DFT results

We ran HSE06+D3 on C6H4F4Cl2N2 (#2) and found that its electron band mass is 4.47 m_0.
When CsIBr6 (C2/m) is calculated with DFT-PBEsol, the wavenumber of the lowest-lying optical phonon at the Brillouin zone centre (negative if imaginary) is -38.21 cm⁻¹.
When CoNi2Pd (#123) (+1% biaxial strain parallel to (001)) is calculated with DFT-PBEsol, the density of states within about 0.2 eV of the Fermi energy is 1.150 states/eV per atom, the ⟨v_F⟩ is 2.988 10⁵ m/s, the spin polarisation near the Fermi level is -66.85 %, the largest local magnetic moment (spin contribution) is 1.778 μ_B, the MAE (positive for easy axis) is -0.039 meV/atom and the magneto-crystalline anisotropy energy (MAE) per volume (positive values favour an easy axis) is -0.543 MJ/m³.
We ran HSE06+BSE on BaZrF6 (#225) (-2.25% biaxial strain parallel to (110)) and found that its 50th-percentile optical transition energy is 9.911 eV.
When Al6NP4As (#156) is calculated with DFT (r2SCAN), the calculated bandgap energy is 0.70 eV.
We ran DFT (r2SCAN) on scheelite-type YVO4 (#88) (uniaxial ε_[001] = -4.5%, ε_⊥ = 0) (remark: doubtful) and found that its electron band mass is 3.35 m_0.
We ran r2SCAN+D3(BJ) on CH3N3O2Se (#2) (external pressure of 4 GPa) and found that its largest O–ligand distance in the first coordination shell is 1.610 Å and its (V − V_0)/V_0 is -14.27 %.
We ran DFT-PBEsol on PuIn2 (#65) (remark: not the ground state) and found that its density of states within about 0.4 eV of the Fermi energy is 2.474 states/eV per atom and its largest local magnetic moment (spin contribution) is 5.194 μ_B.
When AgCu (#123) (uniaxially strained by +2% along [100]) is calculated with BEEF-vdW, the mean atomic volume is 15.6 Å^3/atom.
We ran DFT (r2SCAN) on BeMgGe2P4 (#82) (keeping the BeCdGe2P4 lattice) and found that its average nearest-neighbour interatomic distance is 2.290 Å and its mean Mg-site bond distance (CN = 4) is 2.480 Å.
We ran rev-vdW-DF2 on Co2Ga3 (#164) (uniaxial ε_[0001] = +2%, ε_⊥ = 0) and found that its density of states within about 0.2 eV of the Fermi energy is 0.847 states/eV per atom.
When CdBe3S3Se (Pmm2) is calculated with hybrid DFT (HSE06), the calculated minimum direct energy gap is 3.646 eV.
We ran SevenNet-l3i5 (machine-learned potential) on V2Ta3W2C7 (#160) and found that its formation energy is -0.35 eV atom⁻¹.
When CoNi3Al2 (Pmmm) (spins 120° spiral) is calculated with DFT (LDA), the net spin moment is 0.00 Bohr magnetons per atom.
We ran PBEsol+DMFT on Fe2PtPdNi4 (#123) and found that its largest persistent d-electron local moment in the paramagnet is 2.735 μ_B and its largest equal-time local magnetic moment of any d shell is 2.894 μ_B.
When As4GeS8 (#216) (external pressure of 3 GPa) is calculated with hybrid DFT (HSE06), the unit cell dimension a is 10.34 Å, the crystallographic density D_x is 3.782 g cm⁻³, the average nearest-neighbour interatomic distance is 2.320 Å, the minimum distance from As to its nearest neighbors is 2.398 Å, the largest As–ligand distance in the first coordination shell is 2.717 Å and the (V − V_0)/V_0 is -5.816 %.
When Ba3Tb2O5Cl2 (#139) is calculated with DFT-PBEsol, the wavenumber of the lowest-lying optical phonon at the Brillouin zone centre (negative if imaginary) is -70.52 cm⁻¹.
We ran DFT (r2SCAN) on Al4PSb3 (#160) and found that its formation energy is -0.31 eV atom⁻¹.
We ran r2SCAN+D3(BJ) on SnZnSe2 (#156) and found that its formation energy is -0.48 eV atom⁻¹.
We ran DFT-PBEsol on FePt3Ni8 (P2/m) (+3% biaxial strain in the (100) plane, other dimensions held) and found that its density of states within about 0.4 eV of the Fermi energy is 1.368 states/eV per atom, its spin polarisation near the Fermi level is -51.86 %, its largest local magnetic moment (spin contribution) is 2.981 μ_B and its average in-plane stress (tensile positive) is 13.59 GPa.
We ran HSE06+D3 on CS2 (Pbcn) and found that its mean atomic volume is 30.3 Å^3/atom.
When tetragonal AgGaS2 is calculated with mBEEF, the strong-absorption onset (α = 10 μm⁻¹) is 2.980 eV, the reflectance R at λ = 589 nm is 20.94 %, the refractive index at 589 nm is 2.679, the Im(ñ) at 589 nm is 0.142, the refractive index at 193 nm is 2.404 and the Im(ñ) at 193 nm is 1.525. Experiment gives it a refractive index of 2.4 (chalcopyrite).
We ran PBE0-1/3 on SrPtBr6 (#148) and found that its calculated minimum direct energy gap is 3.890 eV.
When BaVO2H (#123) is calculated with PBEsol+DMFT, the largest persistent d-electron local moment in the paramagnet is 1.850 μ_B, the largest equal-time local magnetic moment of any d shell is 2.198 μ_B and the mass enhancement factor is 6.109.